[r2SCAN meta-GGA] monoclinic SnInPd₃ (C2/m, monoclinic), (100) face, 9.7 Å thick film: γ_surf = 0.90 J m⁻²
[HSE06 hybrid DFT] monoclinic AlK₃O₃ (C2/m, monoclinic): cell parameter a = 6.961 Å, unit-cell parameter b = 11.07 Å, lattice constant c = 6.484 Å
[PBEsol+SOC] trigonal Fe₄MoTa (P-3m1, trigonal) (remark: doubtful): magnetic moment = 0.29 Bohr magnetons per atom
[r2SCAN+D3(BJ)-ATM] rhombohedral VMgI₄ (R-3m, rhombohedral), substitutional Sr impurity at the Mg site (Sr_Mg), site fraction 1/4: substitution energy = -1.58 eV